ScGe3 (space group Pm-3m, No. 221), (211) surface | r²SCAN | work function φ: 4.03 eV
AlRhNb6 (space group Pm-3, No. 200), (111) surface | r²SCAN | work function φ: 3.87 eV
Ni3Ge (space group Pmmn, No. 59), (010) surface, non-spin-polarized | r²SCAN | work function φ: 4.97 eV
Tc5Si3 (space group Pbam), (041) surface | r²SCAN | work function φ: 4.74 eV
In3Ac (space group Pm-3m, No. 221), (221) surface | PBEsol | work function φ: 3.51 eV
NiV4B4 (space group C2/m, No. 12), (201) surface, non-spin-polarized | r²SCAN | work function φ: 4.40 eV
NiFe2 (space group I4/mmm, No. 139), (105) surface | r²SCAN | work function φ: 4.33 eV
Hg9Y2Ge4F24 (space group P-1, No. 2), (001) surface | r2SCAN+D4 | work function φ: 3.73 eV
ThOsSb3 (space group Pbcm), (211) surface | r²SCAN | work function φ: 4.10 eV
FeSb2 (space group Pnnm, No. 58), (011) surface, non-spin-polarized | PBEsol | work function φ: 4.44 eV
TlPt2Fe6LaSb24 (space group R-3, No. 148), (3-1-24) surface, non-spin-polarized | r²SCAN | work function φ: 4.23 eV
ScO (space group Pmmn, No. 59), (101) surface | r²SCAN | work function φ: 3.22 eV
TiMo2 (space group P-3m1), (21-30) surface | r²SCAN | work function φ: 4.20 eV
Al5Ga4Ni (space group P4/mmm, No. 123), (103) surface, non-spin-polarized | r²SCAN | work function φ: 4.26 eV
CrTaN2 (space group P63/mmc), (11-20) surface | PBEsol | work function φ: 4.06 eV
PdNiSi (space group P-62m, No. 189), (20-21) surface, non-spin-polarized | r²SCAN | work function φ: 4.80 eV
Ru2Zr3Y2 (space group C2/c, No. 15), (111) surface | r²SCAN | work function φ: 2.94 eV
Mo3Ta (space group P4/nmm, No. 129), (118) surface | r²SCAN | work function φ: 3.97 eV
Al4AgNa2Ge2 (space group I4/mmm, No. 139), (001) surface | r²SCAN | work function φ: 2.32 eV
Os3Sc3Ge2B (space group Pnma, No. 62), (001) surface | r²SCAN | work function φ: 3.31 eV
Rh2H3 (space group R-3c), (12-32) surface | r²SCAN | work function φ: 5.28 eV
Sn3Ir2La4Ge2 (space group C2/m, No. 12), (100) surface | r²SCAN | work function φ: 3.46 eV
Ru2TiSc (space group P4/mmm, No. 123), (114) surface | PBEsol | work function φ: 3.80 eV
U2PbO2 (space group I4/mmm, No. 139), (101) surface | r²SCAN | work function φ: 3.59 eV